When Co3Ge (Pm-3m) is calculated with DFT (r2SCAN), the states at the Fermi level per eV per atom of its element (Co 3d) is 0.72, the states at the Fermi level per eV per atom of its element (Ge 4s) is 0.078 and the states at the Fermi level per eV per atom of its element (Ge 4p) is 0.29.
We ran DFT (r2SCAN) on GaRu5Nb2Si2 (P4/mbm) and found that its states at the Fermi level per eV per atom of its element (Nb 4d) is 0.62, its states at the Fermi level per eV per atom of its element (Ru 4d) is 0.27, its states at the Fermi level per eV per atom of its element (Ga 4s) is 0.007, its states at the Fermi level per eV per atom of its element (Ga 4p) is 0.036 and its states at the Fermi level per eV per atom of its element (Si 3p) is 0.053.
We ran DFT (r2SCAN) on Sn2Zr2Hf (P4/mbm) and found that its states at the Fermi level per eV per atom of its element (Hf 5d) is 1.20, its states at the Fermi level per eV per atom of its element (Zr 4d) is 0.93, its states at the Fermi level per eV per atom of its element (Sn 5s) is 0.007 and its states at the Fermi level per eV per atom of its element (Sn 5p) is 0.13.
We ran DFT (r2SCAN) on ZnRhSr (P4/nmm) and found that its states at the Fermi level per eV per atom of its element (Sr 4d) is 0.41, its states at the Fermi level per eV per atom of its element (Rh 4d) is 0.27 and its states at the Fermi level per eV per atom of its element (Zn 3d) is 0.006.
When AgPdBaSb2 (P4/nmm) is calculated with r2SCAN+rVV10, the states at the Fermi level per eV per atom of its element (Ba 5d) is 0.39, the states at the Fermi level per eV per atom of its element (Pd 4d) is 0.39, the states at the Fermi level per eV per atom of its element (Ag 4d) is 0.065, the states at the Fermi level per eV per atom of its element (Sb 5s) is 0.044 and the states at the Fermi level per eV per atom of its element (Sb 5p) is 0.47.
When Tl3Ca (Pm-3m) is calculated with DFT (r2SCAN), the states at the Fermi level per eV per atom of its element (Ca 3d) is 0.43, the states at the Fermi level per eV per atom of its element (Tl 6s) is 0.070 and the states at the Fermi level per eV per atom of its element (Tl 6p) is 0.40.
We ran DFT (r2SCAN) on AuAg4Li4 (I4/mmm) and found that its states at the Fermi level per eV per atom of its element (Ag 4d) is 0.024 and its states at the Fermi level per eV per atom of its element (Au 5d) is 0.042.
We ran DFT (r2SCAN) on LaPtAg (Pmma) and found that its states at the Fermi level per eV per atom of its element (La 5d) is 0.93, its states at the Fermi level per eV per atom of its element (La 4f) is 0.094, its states at the Fermi level per eV per atom of its element (Pt 5d) is 0.19 and its states at the Fermi level per eV per atom of its element (Ag 4d) is 0.033.